| compound | space group | theory | remark | alloy formation enthalpy from the Pm parent compounds Ge4SSe3 and Ge4STe3 [meV per atom] |
|---|---|---|---|---|
| Ge4STeSe2 | Pm | LDA | doubtful: the cell and its end members may not have kept one structure | 19.25 |
| Ge4STe2Se | Pm | LDA | doubtful: it includes the strain energy of another functional's geometry | 26.35 |